Sm2O3 (Ia-3): calculated and measured properties

Lattice thermal conductivity at 300 K: calculated: Boltzmann equation in PET-OMat, on a structure that the potential relaxed and DFT didn't, by the Boltzmann equation in a learned potential 8.95 W/(m K) | lab: 2.07 W/(m K) (thermal conductivity, cubic, Mn2O3 type); 2.08 W/(m K) (thermal conductivity, cubic)